1. gaseous Si(OMe)3(OAc), name: (acetato)trimethoxysilane: binary-encounter-Bethe (BEB) theory on Hartree-Fock orbitals with an ωB97M-V threshold (remark: not checked against measurements) electron-impact total ionization cross section (TICS) at 12 eV 0.136 Å², electron-impact total ionization cross section (TICS) at 15 eV 1.18 Å², electron-impact total ionization cross section (TICS) at 20 eV 4.78 Å², electron-impact total ionization cross section (TICS) at 30 eV 11.7 Å², electron-impact total ionization cross section (TICS) at 50 eV 18.5 Å², electron-impact total ionization cross section (TICS) at 70 eV 20.7 Å²